Simulation summary

r2SCAN+rVV10 predicts that a free-standing (-101) film of 8 cation layers cut from monoclinic (P21/c) HfO2 (at -1.5% biaxial strain, bare) (remark: not checked against measurements) has an effective CN in cation plane 1, numbered from the surface inward and averaged over both faces of 5.2, an effective CN in cation plane 2, numbered from the surface inward and averaged over both faces of 6.9, an effective CN in cation plane 3, numbered from the surface inward and averaged over both faces of 6.7 and an effective CN in cation plane 4, numbered from the surface inward and averaged over both faces of 6.8.